Within harmonic transition-state theory on r2SCAN+rVV10//rev-vdW-DF2, CH3OH(a) → CH3(a) + OH(a) on Ru(0001) precovered with 2.9 × 10¹⁴ CH2CHCH2/cm² (simulation cell of 1.02 nm² in the surface plane) (remark: the same calculation in rev-vdW-DF2 missed its lab check on clean surfaces' barriers; the program warned about an electronic state; a lower path, on which other bonds change too, may exist) is found to have a log10 k_f(200 °C) in s⁻¹ of -3.3, a log10 k_f(300 °C) in s⁻¹ of -0.6, a log10 k_f(400 °C) in s⁻¹ of 1.3, a log₁₀(k_−1/s⁻¹), reverse step, per site with θ = 1 for each reacting adsorbate, T = 300 °C of -10.5 and a log10 of the reactive sticking coefficient at 300 °C, neglecting site blocking by the layer of -10.2.
An O atom (bonded to 1 In, 1 Ga and 1 Zn; 3.84 Å from the defect) at an O vacancy with one H 2.1 Å away (charge -1; as H on metal; the missing O was bonded to 1 Ga and 2 Zn; the metals nearest to the vacant site are Ga at 1.5 Å, Zn at 1.6 Å, Zn at 1.9 Å, Ga at 3.3 Å and Zn at 3.4 Å) in amorphous multicomponent oxide with In, Ga and Zn cations in a mole ratio of 1:1:4 was studied in LAK on r2SCAN geometries (remark: such values missed their lab check; a learned potential made the glass; it may ionize in a larger cell; metals trap two of the electrons, and in HSE06 such forms are almost never as stable as charge +1), where its NQCC C_Q for ¹⁷O equals 4.83 MHz.
a single Pb adatom on bare NiSi(010), in the setting Pnma, whose b is the shortest axis was studied in r2SCAN+rVV10 (remark: this method missed its lab check on barriers; probably depends on the cell's size; the thin slab distorts; the surface is metastable, as it has a lower form), where its E_d (hopping, second easiest direction) equals 0.676 eV.
Within DFT (PBEsol), the step along [010] on the (100) surface of Co (Fm-3m) (unreconstructed, one layer high, from the vicinal (401) surface with terraces 6.9 Å wide) (remark: such dipoles came out smaller than the few measured ones) is found to have a dipole moment per step-edge period μ_step (positive for a work function decrease) of 0.181 D.